With optB88-vdW//r2SCAN+rVV10, we obtain for tricarbonyl(trimethylenemethane)ruthenium adsorbed on a full inhibitor layer of (3-aminopropyl)triethoxysilane (bound by APTES + H* → SiC7H18NO2* + C2H6O; 1.4 per nm²), less one molecule per cell, on amorphous SiO$_2$ with 4.1 OH/nm² (supercell area of 1.45 nm²) (remark: not checked against measurements; one patch of a glass that a learned potential made; the slab has a lower form) an E$_{ads}$ of the molecule (negative = bound) of -0.98 eV.
Calculations on tetrakis(ethylmethylamido)hafnium adsorbed on a full inhibitor layer of acetic acid (bound by AcOH + NH2* → C2H3O2* + NH3; 4.3 per nm²) on a-Si$_3$N$_4$ with 4.3 NH$_2$/nm² and 4.3 NH/nm² (supercell area of 1.16 nm²) with r2SCAN+rVV10 (remark: not checked against measurements; crowded by its periodic images; one patch of a glass that a learned potential made; the slab has a lower form) yield an E$_{ads}$ of the molecule (negative = bound) of -0.99 eV.
With HSE06-D3(BJ)//r2SCAN+rVV10, we obtain for trimethylaluminium adsorbed on a full inhibitor layer of acetic acid (bound by AcOH + OH* → C2H3O2* + H2O; 5.4 per nm²) on amorphous Al$_2$O$_3$ with 7.2 OH/nm² (supercell area of 1.11 nm²) (remark: not checked against measurements; one patch of a glass that a learned potential made; the reference layer relaxed to a lower form; the slab has a lower form) an E$_{ads}$ of the molecule (negative = bound) of -1.28 eV.
With r2SCAN+rVV10, we obtain for H2O adsorbed on a full inhibitor layer of HCOOH (bound by HCOOH → CHO2* + ½ H2; 7.6 per nm²) on bare Ru(0001) (1.57 nm² cell) (remark: this method missed its lab check on layers' densities and losses) an E$_{ads}$ of the molecule (negative = bound) of -1.09 eV.